Within PBEsol ΔSCF on r2SCAN+rVV10 geometries, an N atom (in a molecule with no bond to the surface; bonded to H, C and N) of intact adsorbed benzotriazole on H/Ru(0001) (1 ML, fcc hollow) (areal coverage of 0.99 per square nanometer) (remark: not checked against measurements; a charge-transfer final state, so the main line may lie higher) is found to have a core-level N 1s binding-energy shift (relative to N bonded to H, C and N in gaseous benzotriazole, after adding the adsorbate-free surface's work function) of -1.28 eV.

the reaction Rh(CH2CHCHCH2)(Cp)* → Rh(CH2CHCHCH)(Cp)* + H* on Rh(100) was studied in harmonic transition-state theory on RPBE//rev-vdW-DF2 (remark: an adsorbate's ring lies on the surface, and has nearly left its metal; it probably has a faster way to split), where its log10 k_fwd (s⁻¹) at 200 °C equals 7.0, its log10 k_fwd (s⁻¹) at 300 °C equals 8.0, its log10 k_fwd (s⁻¹) at 400 °C equals 8.8 and its log₁₀(k_−1/s⁻¹), reverse step, per site with θ = 1 for each reacting adsorbate, T = 300 °C equals 5.9.

Within HISS, a La atom occupying a Zr lattice site (La_Zr) in ordered Hf0.5Zr0.5O2 in Pc, no. 7 (overall spin moment 1 μB when the defect charge is 0, 0 μB when it is -1) (remark: the same atoms are lower as another defect; this method missed its lab check) is found to have an E(0/-) - E_VBM of 1.18 eV and an E_CBM - E(0/-) of 5.32 eV.

(Mg, Zr)-codoped w-GaN with Mg on 8.33% and Zr on 8.33% of cation sites (ε = 0% (biaxial), (0001) film, Ga40Mg4Zr4N48 SQS supercell, collective wurtzite-to-wurtzite inversion via the layered-hexagonal geometry) was studied in DFT-LDA (remark: not checked against measurements), where its polarization switching barrier equals 431.5 meV per formula unit, its energy of the switched state relative to the initial state, with the dopant sites unchanged equals 3.0 meV per formula unit and its spontaneous polarization P_s (half the switched charge along c) equals 128.1 μC cm⁻².

Within r2SCAN+rVV10 on r2SCAN geometries, (100) cleavage through a layer of substitutional Be on Cu sites in Cu in Fm-3m, no. 225 (beryllium sheet concentration 3.92/nm², equivalent to 1 in every 4 primitive planar cells, neutral supercell, split at an interlayer distance of 1.79 Å) (remark: the same calculation in r2SCAN missed its lab check) is found to have a segregation energy per Be atom from the bulk to the relaxed fracture surface (negative for an embrittler) of 0.02 eV and a relative change in relaxed work of separation with respect to the pure crystal of 0.2 %.

Vanadium (V, which isn't a vacancy) on Al's site in α-Al2O3 in R-3c (charge 0, spin 1, about C3 symmetry, nucleus: O with 3 Al at 1.85 to 1.99 Å and 1 V at 2.03 Å, 2.03 Å from the atom with the most spin, mean of 3 alike) was studied in r2SCAN on HSE06 geometries, where its ¹⁷O quadrupole coupling constant equals 2.35 MHz and its integrated spin magnetization in the atom's Voronoi volume equals 0.016 electrons.

MoOI2_ads → MoOI_ads + I_ads on silicon-terminated Mo5Si3(110) was studied in rev-vdW-DF2 (remark: this method puts whole depositions too far uphill), where its reaction energy at infinite separation of the adsorbed species equals -0.12 eV.

Within rev-vdW-DF2, upward diffusion of subsurface sulfur at the Al/Ru-terminated (110) facet of RuAl (sulfur at 1.3 atoms per nm², moving from its lowest energy minimum at depths of 2.15 to 4.3 Å to its lowest at depths up to 2.15 Å) (remark: not checked against measurements; metastable, as a structure with a displaced host atom lies lower; the saddle leads to a state with a displaced host atom; not the effective barrier, as the route passes a lower minimum that would trap the atom) is found to have an energy of the saddle point relative to the starting site, without zero-point energy of 0.76 eV.

An F atom (in C4F6; bonded to C; one of 6 alike) of reacted hexafluorobutadiene (turned into C4H4F6N2 (with H4N2 from the slab, on Si)) on silicon (100) surface (2×1) whose dimers each carry one hydrogen atom and one NH2 group, with all the groups on the same side of the row (areal coverage of 0.85 per square nanometer) was studied in r2SCAN+rVV10 (remark: other products may be lower), where its F-C bond distance equals 1.39 angstrom and its perpendicular height above the outermost heavy atom of the adsorbate-free substrate equals 1.9 angstrom.

Within HISS, an Ir atom occupying a Ti lattice site (Ir_Ti) in rutile (TiO2) (overall spin moment 0 μB when the defect charge is -1, 1 μB when it is -2) (remark: depends on the cell's size; the host also self-traps holes; such barriers missed their lab check, and real ones can be far lower) is found to have a classical hole capture barrier at charge -2 from the configuration coordinate diagram of 1.38 eV.

The Ge–N complex (Ge_La–N_O) in hexagonal La2O3 in P-3m1, no. 164 (charge +2, on the O site with 4 La at 2.37 to 2.45 Å, atom: O with 1 N at 1.52 Å and 5 La at 2.65 to 2.90 Å, 1.5 Å from the defect) was studied in r2SCAN ΔSCF (remark: such values missed their lab check), where its O 1s core-level shift relative to the same site in the perfect crystal equals 2.51 eV, its O 1s binding energy minus its site-averaged value in the defect-free lattice equals 2.25 eV, its initial-state term of ΔE_B(O 1s) (defective minus perfect crystal, same site) equals 2.19 eV and its final-state contribution to the O 1s core-level shift relative to the same site in the perfect crystal equals 0.32 eV.

Within r2SCAN+rVV10, perovskite-phase NdAlO3 (R-3c structure at its equilibrium lattice parameters) (remark: not checked against measurements) is found to have a shortest pseudocubic lattice constant of 3.746 Å, a middle pseudocubic lattice constant of 3.747 Å, a longest pseudocubic lattice constant of 3.747 Å, a V per formula unit of 52.60 Å3 and a greatest distance of any atom from its ideal site of 0.25 angstrom.